According to hybrid DFT (HSE06), the Sr2Pd (101) surface [I4/mcm, no. 140] (t_film = 7.6 Å) (remark: doubtful: the cell's symmetry or starting geometry may have kept it from a lower structure) has a work function φ of 2.69 eV.

According to MS-B86bl, Fe5Si3 [Im-3m, no. 229] has a DOS near E_F (about ±0.4 eV) of 0.411 states/eV per atom, a spin polarization P close to the Fermi level of 74.59 % and a largest on-site spin moment of 2.667 μB. As measured, Fe5Si3 (Mn5Si3 type, P63/mcm) has an ordered moment of 1.55 μB (for Fe, other of two inequivalent Fe sites).

According to rVV10, a neutral Li interstitial in InHS [P-1] (24-atom cell) has a largest displacement of a host atom of 0.693 Å.

According to DFT (PBEsol), TiV2Mo [F-43m, no. 216] has a B_0 of 190 GPa.

According to r2SCAN+SOC, Ca substituting for Mg in MgLaCuZn [F-43m] (1 in 8) has a DOS near E_F (about ±0.4 eV) of 0.531 states/eV per atom.

According to DFT (LDA), Cs2CaCl2I2 [I4/mmm, no. 139] has an electron effective mass m* of 0.33 m₀.

At the HISS level, EuCu2Al [C2/m, no. 12] shows a net magnetization of 1.86 Bohr magnetons per atom.

According to DFT (r2SCAN), a neutral Al vacancy in TiVAl2 [I4/mmm, no. 139] (36-atom supercell) has a DOS near E_F (about ±0.4 eV) of 0.689 states/eV per atom.

At the HSE06+D3(BJ) level, La2SiBr2 [C2/m, no. 12] shows a theoretical band gap of 0.61 eV.

According to DFT (PBEsol), a (110)-oriented film of MgCo3Al2 (around 8 angstroms thick, outermost aluminum swapped out for indium) has a net magnetization of 0.26 Bohr magnetons per atom.

According to r2SCAN+D3(BJ), AgCu9 [P4/m] has a theoretical band gap of 0.00 eV.

At the DFT (LDA) level, the YAuAgIn (110) surface [F-43m, no. 216] (t_film = 4.9 Å) shows a work function φ of 3.92 eV.

At the MS-PBEl level, Ca2ScCuO6 [Fm-3m, no. 225] shows a DOS near E_F (about ±0.4 eV) of 0.360 states/eV per atom.

According to HISS, BaV3O8 [P21/m, no. 11] (remark: doubtful) has a theoretical maximum bandgap in the neighbourhood of the Fermi energy of 3.921 eV.

At the DFT (PBEsol) level, Y5FeTe4 [I4/m, no. 87] shows a DOS near E_F (about ±0.4 eV) of 0.664 states/eV per atom.

At the DFT (r2SCAN) level, Hf substituting for Nb in NbAsO5 [P4/n] (1 in 4) shows a net spin magnetisation per cell of 1 μB and a largest on-site spin moment of 0.646 μB.

At the PBEsol+D3(BJ) level, a Bi atom occupying a S lattice site (site 1 of 6) in MgCd2S3 [P3m1, no. 156] (1 out of 18) shows a net spin magnetisation per cell of 1 μB and a largest on-site spin moment of 0.238 μB.

According to hybrid DFT (HSE06), silicon (Si) [P21/m, no. 11] has a lattice parameter a of 6.131 Å, a b-axis lattice constant of 3.846 Å, a cell length c of 9.081 Å, a mass per unit volume of 2.254 g/cm3, a nearest-neighbor distance averaged over all atoms of 2.334 Å and an angle β between the conventional lattice vectors a and c of 104.9 °. In experiments on Si (α), the density is 2.33 g/cm³ (298 K).

At the DFT (PBEsol) level, a Zr atom occupying a Sc lattice site (site 2 of 2) in Y2Sc2GaN5 [R3m, no. 160] (1 out of 6) shows a substitutional energy of -0.41 eV.

According to r2SCAN50, a Zr atom occupying a La lattice site in LaNi2O4 [C2/c, no. 15] (1 out of 4) has a theoretical maximum bandgap in the neighbourhood of the Fermi energy of 3.652 eV, a theoretical energy gap between occupied and unoccupied states of 3.652 eV, a net spin magnetisation per cell of 3 μB and a largest on-site spin moment of 1.265 μB.

According to DFT (PBEsol), Zr12In2BiSb [Fm-3] has a DOS near E_F (about ±0.4 eV) of 1.201 states/eV per atom and a ΔE_mix vs. Pm-3 Zr6InBi and Pm-3 Zr6InSb of -5.369 meV per atom.

At the r2SCAN+D3(BJ) level, As3PTe6 [Cm, no. 8] shows an atomic volume of 27.9 Å³ per atom.

At the PET-OMat-S (machine-learned potential) level, Y3Cu3Al2In [Amm2, no. 38] shows an atomic volume of 19.8 Å³ per atom.

At the DFT (PBEsol) level, Co2NiCu [I-4m2, no. 119] shows a B_0 of 217 GPa.

At the DFT (r2SCAN) level, a Cl atom occupying a S lattice site in CsGdS2 [P63/mmc, no. 194] (1 out of 16) shows a net spin magnetisation per cell of 57 μB and a largest on-site spin moment of 7.073 μB.

At the DFT (PBEsol) level, EuAgCuGe2 [F222, no. 22] shows a DOS near E_F (about ±0.4 eV) of 1.568 states/eV per atom, a spin polarization P close to the Fermi level of 81.30 %, a G_VRH of 44.44 GPa, a Hill-averaged Young's modulus of 113.9 GPa, a largest on-site spin moment of 6.705 μB and a ν_H of 0.281.

According to DFT (r2SCAN), a Cr atom occupying a Mo lattice site (site 1 of 3) in WMo3S6Te2 [P3m1, no. 156] (1 out of 9) (remark: doubtful: it includes the strain energy of another functional's geometry) has a substitutional energy of 1.35 eV.

According to DFT (r2SCAN), TiV5 [C2/m, no. 12] has a shortest interatomic distance d_min of 2.464 Å.

According to DFT (r2SCAN), ScMnFe4 [F-43m, no. 216] has a lattice parameter a of 6.952 Å.

At the DFT (PBEsol) level, neutral antisite Pt on the Zn sublattice in YPt2Zn [P4/mmm, no. 123] (32-atom simulation cell, with respect to the elemental phases) shows an E_f of 0.23 eV.

According to PET-OMat-S (machine-learned potential), Hf3Ti3VN7 [R3m, no. 160] has a formation energy per atom of -1.66 eV per atom.

According to DFT (PBEsol), TaMo3 [C2/m, no. 12] (remark: doubtful: it relaxed to a cell whose proportions differ from the given one's by over 8%) has an atomic volume of 15.8 Å³ per atom.